{"formula": "Sr4Ru4O11", "sg": "Pm", "case": "neutral O vacancy (VO)", "xc": "DFT (r2SCAN)", "change of the net moment by a vacancy [μB]": -0.08}
{"formula": "ZrNbPd6", "sg": "P4/mmm", "xc": "DFT (r2SCAN)", "computed band gap [eV]": 0.0}
{"formula": "Cd4TeSe3", "sg": "P-43m", "xc": "r2SCAN+rVV10", "elongation of the equilibrium shape": 1, "flatness of the equilibrium shape": 1, "mean surface energy of the equilibrium shape [J/m²]": 0.439, "formation energy of a 5 nm particle [eV per atom]": -0.556, "sphericity of the equilibrium shape": 0.92}
{"formula": "Ba2MgSeO6", "sg": "Fm-3m", "case": "(100) surface", "xc": "DFT (r2SCAN)", "surface energy [J/m2]": 1.0}
{"formula": "Pr2BeSb4", "sg": "P-4m2", "xc": "r2SCAN+rVV10", "shear modulus [GPa]": 36, "Young's modulus [GPa]": 92}
{"formula": "Sc2Pd5Ge3", "sg": "Cmc2_1", "case": "(0 6 1)-oriented surface", "xc": "DFT (r2SCAN)", "surface energy [J/m2]": 1.3}
{"formula": "InSiTe3", "sg": "R-3", "xc": "G0W0@r2SCAN", "computed band gap by G0W0 [eV]": 1.43}
{"formula": "HgCdSe2", "sg": "P-4m2", "case": "N interstitial (N_i)", "xc": "the study of a defect (r2SCAN+rVV10, against HSE06's band edges)", "defect's formation energy in mid-gap, under the growth that favours it [eV]": 3.95, "interstitial's formation energy in mid-gap, from its element [eV]": 2.92}
{"formula": "SrGa2O4", "sg": "P21/c", "xc": "an optimally tuned hybrid (PBE-based, with a spin-orbit correction)", "computed excess of the least direct gap over the band gap, by the optimally tuned hybrid [eV]": 0.00}
{"formula": "Ta3V7Si6", "sg": "P-62m", "case": "(0001)-oriented surface", "xc": "the study of adsorption in BEEF-vdW (on RPBE's structures)", "spread of the adsorption energy of CO over BEEF-vdW's ensemble [eV]": 0.17}
{"formula": "Co2VGe", "sg": "Fm-3m", "case": "(3 3 1)-oriented surface", "xc": "DFT (r2SCAN)", "work function [eV]": 4.2}
{"formula": "Mg2AlCr3S8", "sg": "R-3m", "case": "(01-12)-oriented surface", "xc": "RPBE", "adsorption energy of H by RPBE [eV]": 0.41}
{"formula": "VSi2O6", "sg": "C2/c", "case": "(110) surface", "xc": "r2SCAN+U", "adsorption energy of H on an anion [eV]": -0.43}
{"formula": "BaSn2Cl6", "sg": "C2/m", "case": "(001) surface", "xc": "HSE06, as a correction to r2SCAN+rVV10", "ionisation energy by HSE06 [eV]": 6.40, "electron affinity by HSE06 at the most stable face [eV]": 2.49}
{"formula": "CaY2O4", "sg": "Fd-3m", "xc": "DFT (r2SCAN)", "energy of formation [eV/atom]": -3.6}
{"formula": "MnZrI6", "sg": "P-31c", "xc": "r2SCAN+rVV10", "net moment [μB/atom]": 0.0}
{"formula": "Cu2HgGeSe2S2", "sg": "C2", "case": "(1 1 0)-oriented surface", "xc": "DFT (r2SCAN)", "surface energy [J/m2]": 0.4}
{"formula": "Mn2FeAl3", "sg": "P4/mmm", "xc": "DFT (r2SCAN)", "largest atomic moment [μB]": 2.83, "magnetisation [T]": 0.44, "size of the spin polarisation at Fermi level [%]": 8, "lead of parallel spins over the best other order [meV per magnetic atom]": -40}
{"formula": "Ho2TeSe2", "sg": "Fddd", "case": "neutral Se vacancy (VSe)", "xc": "r2SCAN+rVV10", "remark": "4f moments left out", "change of the net moment by a vacancy [μB]": 1.07}
{"formula": "Al35WN36", "sg": "Cm", "xc": "DFT (r2SCAN)", "density [g/cm³]": 3.58, "energy above competing phases [meV/atom]": 61, "cohesive energy [eV/atom]": 5.79}
{"formula": "Cs3CaCu4(SO4)8", "sg": "P1", "xc": "r2SCAN+U", "density [g/cm³]": 3.54, "energy above competing phases [meV/atom]": 71}
{"formula": "Nb2VO6", "sg": "P42/mnm", "xc": "DFT (r2SCAN)", "largest atomic moment [μB]": 1.89, "magnetisation [T]": 0.00, "lead of parallel spins over the best other order [meV per magnetic atom]": -16}
{"formula": "La3Pd3Zn3H2", "sg": "P-62m", "case": "no spin", "xc": "DFT (r2SCAN)", "energy of formation [eV/atom]": -0.6}
{"formula": "Ba3Ga2N4", "sg": "Pnna", "xc": "hybrid DFT (HSE06)", "computed least direct gap [eV]": 2.74, "computed band gap with spin-orbit coupling [eV]": 2.62}
{"formula": "ZrMo2Al4", "sg": "I4/mmm", "xc": "DFT (r2SCAN)", "net moment [μB/atom]": 0.0}
{"formula": "Ti4GeSi7", "sg": "P-1", "case": "(2 -1 3)-oriented surface", "xc": "DFT (r2SCAN)", "surface energy [J/m2]": 1.6}
{"formula": "NiPdSi2", "sg": "P21/m", "case": "interstitial Na", "xc": "DFT (r2SCAN)", "voltage for one added Na atom [V]": -2.05, "volume that one added Na atom takes up [Å³]": 23.0, "change of the cell's net moment with one Na atom added [μB]": 0.00}
{"formula": "monoclinic As2Se3", "case": "N interstitial (N_i)", "xc": "the study of a defect in DD-RSH-CAM (with r2SCAN+rVV10's lattice and size correction)", "defect's deepest level by DD-RSH-CAM, from the nearer band edge [eV]": 0.16}
{"formula": "NaV2O4", "sg": "Pmmn", "case": "(010) surface", "xc": "r2SCAN+U", "adsorption energy of H2O on a metal or metalloid ion [eV]": -1.10, "adsorption energy of CO on a metal or metalloid ion [eV]": -0.35, "adsorption energy of CO on a metal or metalloid ion less that of H2O [eV]": 0.75}
{"formula": "Gd5Pd2Sb", "sg": "I4/mcm", "case": "neutral Pd vacancy (VPd)", "xc": "DFT (r2SCAN)", "change of the net moment by a vacancy [μB]": 1.28}
{"formula": "Mn5Ga6", "sg": "C2/m", "xc": "DFT (r2SCAN)", "shear modulus [GPa]": 48, "Young's modulus [GPa]": 121}
{"formula": "VMnB3", "sg": "Cmcm", "xc": "DFT (r2SCAN)", "net moment [μB/atom]": 0.0}